Computed values

crystal	symmetry	case	functional	remark	result
NaLi<sub>2</sub>AsO<sub>4</sub>	Pmn2<sub>1</sub>	-	DFT-HSE06	-	computed E<sub>g</sub>^dir 6.280 eV
In2Ga2Se3Te	P1	Si substituting for Ga (next to 1 Ga and 3 Se), 1 in 8	r2SCAN+D3(BJ)	-	computed largest gap near E<sub>F</sub> 0.730 eV; computed HOMO-LUMO gap 0.000 eV
ordered Hf<sub>0.625</sub>Ti<sub>0.375</sub>C	P1	neutral vacant Ti site (VTi) (site 1 of 3), 48 atoms per supercell, pure elements as reference	r2SCAN+SOC	doubtful: it includes the strain energy of another functional's geometry	E<sub>form</sub> 9.59 eV
YCuSe2	P3m1	(11-20) surface, 6.1 Å film	DFT-HSE06	-	E<sub>vac</sub> − E<sub>VBM</sub> 5.24 eV